First-principles data

Hf<sub>2</sub>C (P-3m1, no. 164), on the lattice of Ta2C
functional: PBEsol
DOS within ~0.2 eV of E<sub>F</sub>: 0.546 states/eV per atom
⟨v<sub>F</sub>⟩: 3.594 10⁵ m/s

BaIr<sub>2</sub>Ru (R3m, no. 160)
functional: vdW-DF-C09
DOS within ~0.2 eV of E<sub>F</sub>: 1.222 states/eV per atom
⟨v<sub>F</sub>⟩: 2.653 10⁵ m/s

AlB2-type HfB2 (P6/mmm), +3% uniaxial strain along [11-20], other dimensions held
functional: r²SCAN
DOS within ~0.2 eV of E<sub>F</sub>: 0.095 states/eV per atom
strain energy: 16.25 meV atom⁻¹
uniaxial stress (tension positive): 16.93 GPa

La<sub>2</sub>RhCuC (P4/mmm, no. 123), on the lattice of La2RhAuC
functional: HSE12+SOC
DOS within ~0.2 eV of E<sub>F</sub>: 0.316 states/eV per atom

ScCuPb (F-43m)
functional: WC
DOS within ~0.2 eV of E<sub>F</sub>: 0.176 states/eV per atom
⟨v<sub>F</sub>⟩: 3.998 10⁵ m/s

TaAgPtPd (I-4m2)
functional: HISS
DOS within ~0.2 eV of E<sub>F</sub>: 0.731 states/eV per atom
⟨v<sub>F</sub>⟩: 2.877 10⁵ m/s

Ba3PtAu2Sb3 (R32), on the lattice of Ba3PtAu2As3
functional: r²SCAN
DOS within ~0.2 eV of E<sub>F</sub>: 0.179 states/eV per atom

TaTi2MoCo2 (Fmm2)
functional: r2SCAN+rVV10
DOS within ~0.2 eV of E<sub>F</sub>: 1.002 states/eV per atom

ZnMoPt<sub>6</sub> (P4/mmm, no. 123)
functional: SOGGA
DOS within ~0.2 eV of E<sub>F</sub>: 0.653 states/eV per atom

Pt<sub>3</sub>Ge<sub>2</sub> (P-3m1, no. 164), on the lattice of Rh3Ge2
functional: optB88-vdW
DOS within ~0.2 eV of E<sub>F</sub>: 0.666 states/eV per atom

BaPtGa (P-6m2)
functional: HSEsol+SOC
DOS within ~0.2 eV of E<sub>F</sub>: 0.590 states/eV per atom
⟨v<sub>F</sub>⟩: 5.126 10⁵ m/s

Cr<sub>2</sub>Pt (Fd-3m, no. 227)
functional: PBEsol
DOS within ~0.2 eV of E<sub>F</sub>: 1.113 states/eV per atom
G<sub>Hill</sub>: 81.43 GPa
E<sub>VRH</sub>: 222.5 GPa
C11: 418.8 GPa
C12: 207.1 GPa
C44: 68.25 GPa